GeIrPt in F-43m, cubic / BEEF-vdW / density of electronic states g(E) within roughly 0.4 eV on either side of the Fermi level 0.367 states/eV per atom
Al5NbRh4(110) in P4/mmm, tetragonal, 6.3 Å film / HSE06 / work function Φ 4.55 eV